Simulation summary

We ran r2SCAN on the Nb_Fe defect in tetrataenite (NiFe) (sublattice concentration 1/16) and found that its energy of substitution is 0.28 eV. We ran PBEsol on intermetallic TaPd [P4/nmm] and found that its mean atomic volume is 16.1 A^3/atom. When a (100) slab of copper indium telluride (CuInTe₂) [Pmn2₁] (11.0 Å thick film) is calculated with PBEsol, the E_vac − E_CBM is 4.13 eV. We ran PBEsol on the (100) surface of SrIr2In2 [I4/mmm] (6.7 Å film) and found that its surface energy is 1.13 J/m2. When the Cd_Na defect in tugtupite (Na₄BeAlSi₄O₁₂Cl) (sublattice concentration 1/8) is calculated with PBEsol, the total magnetization of the cell is 1 μB and the largest atomic spin magnetic moment is 0.242 μB. When the Krᵢ⁰ defect in rubidium magnesium iridium chloride (RbMgIrCl₆) [P312] (calculated in a cell of 27 atoms) is calculated with HSE06, the computed widest band gap in the vicinity of the Fermi level is 3.730 eV and the computed ε(lowest unoccupied) − ε(highest occupied) is 3.730 eV. We ran LDA on V2W [P-3m1] and found that its average DOS within approximately ±0.2 eV of the Fermi level is 1.230 states/eV per atom and its avg. Fermi velocity vF is 3.413 10⁵ m/s. When AgCdHgAlTe4 [I-4] is calculated with mTASK, the hole conductivity effective mass (directional harmonic mean) is 0.368 m_0.